Computed values

Formula & Case & Method & Remark & Result \\
\hline
the reaction Al(CH3CH(CH2)CH3)(CH3)* → Al(CH3)* + CH3CH(CH2)CH3* on Al-terminated γ-TiAl(110) & - & harmonic transition-state theory on RPBE//rev-vdW-DF2 & no saddle, as the path falls straight to the products & log10(k$_1$/s⁻¹), forward step, T = 200 °C 12.0; log10(k$_1$/s⁻¹), forward step, T = 300 °C 12.2; log10(k$_1$/s⁻¹), forward step, T = 400 °C 12.3; base-10 logarithm of the per-site reverse rate constant in s⁻¹ at 300 °C and unit coverages 9.1 \\
elementary step Si$_2$* → 2 Si* on RhAl(110) with mixed Al/Rh termination & - & harmonic transition-state theory on rev-vdW-DF2 & this method missed its lab check on barriers; an adsorbate's atoms are at most weakly bonded to each other & log10(k$_1$/s⁻¹), forward step, T = 200 °C 12.2; log10(k$_1$/s⁻¹), forward step, T = 300 °C 12.3; log10(k$_1$/s⁻¹), forward step, T = 400 °C 12.3 \\
surface reaction PH$_2$_ads → PH_ads + H_ads on single-crystal Co(0001) & - & harmonic transition-state theory on rev-vdW-DF2 & this method missed its lab check on barriers; the saddle is mainly another motion than the bond's breaking & log10(k$_1$/s⁻¹), forward step, T = 200 °C 10.5; log10(k$_1$/s⁻¹), forward step, T = 300 °C 10.9; log10(k$_1$/s⁻¹), forward step, T = 400 °C 11.2; base-10 logarithm of the per-site reverse rate constant in s⁻¹ at 300 °C and unit coverages 7.2 \\
dissociation of adsorbed Si$_2$H$_6$ into 2 adsorbed SiH$_3$ on Ru/Si-terminated CsCl-type RuSi(110) & - & harmonic transition-state theory on RPBE//rev-vdW-DF2 & an adsorbate has partly split; it probably has a faster way to split & log10(k$_1$/s⁻¹), forward step, T = 200 °C 3.8; log10(k$_1$/s⁻¹), forward step, T = 300 °C 5.5; log10(k$_1$/s⁻¹), forward step, T = 400 °C 6.8 \\
the reaction SiHI2* → SiHI* + I* on Si-terminated C49-TiSi2(021) (axes a < c < b) & - & harmonic transition-state theory on r2SCAN+rVV10//rev-vdW-DF2 & the same calculation in rev-vdW-DF2 missed its lab check on barriers; the surface itself rearranges; the saddle has no imaginary mode on a rigid slab & log10(k$_1$/s⁻¹), forward step, T = 200 °C 11.8; log10(k$_1$/s⁻¹), forward step, T = 300 °C 11.9; log10(k$_1$/s⁻¹), forward step, T = 400 °C 11.9 \\
conversion of surface-bound Sc(C5H5)2Cl and AlCl3 into surface-bound Sc(C5H5)2 and AlCl4 on the Al3Sc(111) slab with mixed Al/Sc termination & - & harmonic transition-state theory on r2SCAN+rVV10//rev-vdW-DF2 & the same calculation in rev-vdW-DF2 missed its lab check on barriers; further bonds break past the saddle & log10(k$_f$/s⁻¹) at 200 °C, per site at unit coverages 5.6; log10(k$_f$/s⁻¹) at 300 °C, per site at unit coverages 6.9; log10(k$_f$/s⁻¹) at 400 °C, per site at unit coverages 7.8; base-10 logarithm of the per-site reverse rate constant in s⁻¹ at 300 °C and unit coverages 13.1 \\
elementary step CH$_2$NH* → CHNH* + H* on Si-terminated MoSi$_2$(10$\bar{1}$1) (hexagonal phase) & - & harmonic transition-state theory on rev-vdW-DF2 & this method missed its lab check on barriers & log10(k$_1$/s⁻¹), forward step, T = 200 °C 3.8; log10(k$_1$/s⁻¹), forward step, T = 300 °C 5.5; log10(k$_1$/s⁻¹), forward step, T = 400 °C 6.6; base-10 logarithm of the per-site reverse rate constant in s⁻¹ at 300 °C and unit coverages 3.8; log10 of the reactive sticking coefficient at 300 °C 0.0 \\
surface reaction Si$_2$H$_6$_ads → SiH$_3$SiH$_2$_ads + H_ads on Mo(110) with 1.7 × 10¹⁴ cm⁻² of preadsorbed (CH$_3$)$_3$CN & simulation cell of 1.75 nm² in the surface plane & harmonic transition-state theory on RPBE//rev-vdW-DF2 & an adsorbed state may be short-lived; only a state on top of the layer, and a chemisorbed one may have been missed; it may split as it lands; the saddle is mainly another motion than the bond's breaking; the reactant is unbound in this method, so this means little & log10(k$_1$/s⁻¹), forward step, T = 200 °C 7.7; log10(k$_1$/s⁻¹), forward step, T = 300 °C 8.3; log10(k$_1$/s⁻¹), forward step, T = 400 °C 8.8 \\
*RhCl(CO)$_2$ + *Al → *Rh(CO)$_2$ + *AlCl on Rh(111) & - & harmonic transition-state theory on rev-vdW-DF2 & this method missed its lab check on barriers; the saddle is only one stage's, and another may be higher; DFT didn't follow the whole path & log10(k$_f$/s⁻¹) at 200 °C, per site at unit coverages 10.4; log10(k$_f$/s⁻¹) at 300 °C, per site at unit coverages 10.8; log10(k$_f$/s⁻¹) at 400 °C, per site at unit coverages 11.1; base-10 logarithm of the per-site reverse rate constant in s⁻¹ at 300 °C and unit coverages 4.0 \\
the reaction Si3H8* + Cl* → SiH3SiH2SiH2* + HCl* on Sc/Si-terminated ScSi(010) (axes c < a < b) & - & harmonic transition-state theory on r2SCAN+rVV10//rev-vdW-DF2 & the same calculation in rev-vdW-DF2 missed its lab check on barriers; the program warned about an electronic state; freeing the products takes more than this barrier; only an estimate, as no saddle converged; a reactant or product has no intact minimum & log10(k$_f$/s⁻¹) at 200 °C, per site at unit coverages -9.8; log10(k$_f$/s⁻¹) at 300 °C, per site at unit coverages -5.5; log10(k$_f$/s⁻¹) at 400 °C, per site at unit coverages -2.5 \\
reaction AlH(EtCp)* → Al(EtCp)* + H* on Al-terminated RuAl(100) & - & harmonic transition-state theory on r2SCAN+rVV10//rev-vdW-DF2 & the same calculation in rev-vdW-DF2 missed its lab check on barriers & log10(k$_1$/s⁻¹), forward step, T = 200 °C 4.0; log10(k$_1$/s⁻¹), forward step, T = 300 °C 5.6; log10(k$_1$/s⁻¹), forward step, T = 400 °C 6.8; base-10 logarithm of the per-site reverse rate constant in s⁻¹ at 300 °C and unit coverages 12.1 \\
Ta–ligand bond breaking in Ta(N(CH$_3$)$_2$)4* to form Ta(N(CH$_3$)$_2$)3* and N(CH$_3$)$_2$* on the Si-terminated TaSi$_2$(10$\bar{1}$2) slab & - & harmonic transition-state theory on optB88-vdW//rev-vdW-DF2 & the same calculation in rev-vdW-DF2 missed its lab check on barriers & log10(k$_1$/s⁻¹), forward step, T = 200 °C 7.1; log10(k$_1$/s⁻¹), forward step, T = 300 °C 8.1; log10(k$_1$/s⁻¹), forward step, T = 400 °C 8.8; base-10 logarithm of the per-site reverse rate constant in s⁻¹ at 300 °C and unit coverages -6.7 \\
the reaction Ti(HBr)(NH)Br3* → Ti(NH)Br3* + HBr* on N/Ti-terminated TiN(100) & - & harmonic transition-state theory on optB88-vdW//rev-vdW-DF2 & the same calculation in rev-vdW-DF2 missed its lab check on barriers; freeing the products takes more than this barrier; a reactant or product has no intact minimum & log10(k$_1$/s⁻¹), forward step, T = 200 °C 11.1; log10(k$_1$/s⁻¹), forward step, T = 300 °C 11.2; log10(k$_1$/s⁻¹), forward step, T = 400 °C 11.4 \\
the reaction cyclo[C(C)CCCHCHCH]* → CCCHCHCHCC* on Ru(10-15) & - & harmonic transition-state theory on RPBE//rev-vdW-DF2 & - & log10(k$_1$/s⁻¹), forward step, T = 200 °C 4.3; log10(k$_1$/s⁻¹), forward step, T = 300 °C 5.9; log10(k$_1$/s⁻¹), forward step, T = 400 °C 7.0; log10(k_−1/s⁻¹), reverse step, T = 300 °C 1.6 \\
the reaction SiH3F* → SiH2F* + H* on Si-terminated NbSi2(10-12) & - & harmonic transition-state theory on r2SCAN+rVV10//rev-vdW-DF2 & the same calculation in rev-vdW-DF2 missed its lab check on barriers & log10(k$_1$/s⁻¹), forward step, T = 200 °C 12.9; log10(k$_1$/s⁻¹), forward step, T = 300 °C 13.0; log10(k$_1$/s⁻¹), forward step, T = 400 °C 13.0; base-10 logarithm of the per-site reverse rate constant in s⁻¹ at 300 °C and unit coverages 9.1; log10 of the reactive sticking coefficient at 300 °C 0.0 \\
reaction C2* → 2 C* on Si-terminated TiSi(210) (axes b < c < a) & - & harmonic transition-state theory on rev-vdW-DF2 & this method missed its lab check on barriers; the surface itself rearranges; only an estimate, as no saddle converged & log10(k$_1$/s⁻¹), forward step, T = 200 °C -2.5; log10(k$_1$/s⁻¹), forward step, T = 300 °C 0.3; log10(k$_1$/s⁻¹), forward step, T = 400 °C 2.2; base-10 logarithm of the per-site reverse rate constant in s⁻¹ at 300 °C and unit coverages 7.3 \\
the reaction CH3N(CH2)CH3* → CH3N(CH2)CH2* + H* on Al/Ir-terminated IrAl(110) & - & harmonic transition-state theory on RPBE//rev-vdW-DF2 & - & log10(k$_1$/s⁻¹), forward step, T = 200 °C 6.6; log10(k$_1$/s⁻¹), forward step, T = 300 °C 7.7; log10(k$_1$/s⁻¹), forward step, T = 400 °C 8.4; base-10 logarithm of the per-site reverse rate constant in s⁻¹ at 300 °C and unit coverages 3.6 \\
SiI$_2$OC(CH$_3$)(CHC(CH$_3$)(O))* → acac* + SiI$_2$* on Co/Si-terminated CoSi(100) & acac: acetylacetonate & harmonic transition-state theory on optB88-vdW//rev-vdW-DF2 & the same calculation in rev-vdW-DF2 missed its lab check on barriers; an adsorbate has partly split; the barrier may be too low, as DFT didn't follow the whole path & log10(k$_1$/s⁻¹), forward step, T = 200 °C 5.5; log10(k$_1$/s⁻¹), forward step, T = 300 °C 6.7; log10(k$_1$/s⁻¹), forward step, T = 400 °C 7.5 \\
CH$_3$OH(ads) → CH$_3$(ads) + OH(ads) on δ-Ni$_2$Si(100) with Ni termination, axes b < a < c & - & harmonic transition-state theory on r2SCAN+rVV10//rev-vdW-DF2 & the same calculation in rev-vdW-DF2 missed its lab check on barriers & log10(k$_1$/s⁻¹), forward step, T = 200 °C -1.2; log10(k$_1$/s⁻¹), forward step, T = 300 °C 1.1; log10(k$_1$/s⁻¹), forward step, T = 400 °C 2.7; base-10 logarithm of the per-site reverse rate constant in s⁻¹ at 300 °C and unit coverages -6.4; log10 of the reactive sticking coefficient at 300 °C -6.7 \\
*CHCHCHCHC(C)O + *O → *CCHCHCHC(C)O + *OH on Ir(211) & - & harmonic transition-state theory on rev-vdW-DF2 & this method missed its lab check on barriers; a much lower path may exist & log10(k$_f$/s⁻¹) at 200 °C, per site at unit coverages -7.0; log10(k$_f$/s⁻¹) at 300 °C, per site at unit coverages -3.5; log10(k$_f$/s⁻¹) at 400 °C, per site at unit coverages -1.1; base-10 logarithm of the per-site reverse rate constant in s⁻¹ at 300 °C and unit coverages -2.0 \\
C$_2$H$_4$* ⟶ CH$_2$CH* + H* at the Si-terminated (011) facet of IrSi (lattice constants b < a < c) & - & harmonic transition-state theory on RPBE//rev-vdW-DF2 & - & log10(k$_1$/s⁻¹), forward step, T = 200 °C 5.8; log10(k$_1$/s⁻¹), forward step, T = 300 °C 7.1; log10(k$_1$/s⁻¹), forward step, T = 400 °C 7.9; base-10 logarithm of the per-site reverse rate constant in s⁻¹ at 300 °C and unit coverages 8.2; log10 of the reactive sticking coefficient at 300 °C -6.4 \\
CHNCH* → HCN* + CH* on Al/Co-terminated CoAl(110) & - & harmonic transition-state theory on rev-vdW-DF2 & this method missed its lab check on barriers & log10(k$_1$/s⁻¹), forward step, T = 200 °C 8.8; log10(k$_1$/s⁻¹), forward step, T = 300 °C 9.7; log10(k$_1$/s⁻¹), forward step, T = 400 °C 10.3; base-10 logarithm of the per-site reverse rate constant in s⁻¹ at 300 °C and unit coverages -2.8 \\
reaction Ni(tmeda)Cl* → Ni(tmeda)* + Cl* on Al/Ni-terminated NiAl(110) & tmeda: tetramethylethylenediamine & harmonic transition-state theory on optB88-vdW//rev-vdW-DF2 & the same calculation in rev-vdW-DF2 missed its lab check on barriers; no saddle, as the path falls straight to the products & log10(k$_1$/s⁻¹), forward step, T = 200 °C 11.0; log10(k$_1$/s⁻¹), forward step, T = 300 °C 11.3; log10(k$_1$/s⁻¹), forward step, T = 400 °C 11.5; base-10 logarithm of the per-site reverse rate constant in s⁻¹ at 300 °C and unit coverages 11.5 \\
the reaction Ta(N(CH3)2)3(NH)* → Ta(N(CH3)2)2(NH)* + N(CH3)2* on N-terminated ε-TaN(10-11) & - & harmonic transition-state theory on rev-vdW-DF2 & this method missed its lab check on barriers; no saddle was found on the path & log10(k$_1$/s⁻¹), forward step, T = 200 °C 9.1; log10(k$_1$/s⁻¹), forward step, T = 300 °C 10.0; log10(k$_1$/s⁻¹), forward step, T = 400 °C 10.7; base-10 logarithm of the per-site reverse rate constant in s⁻¹ at 300 °C and unit coverages 0.4 \\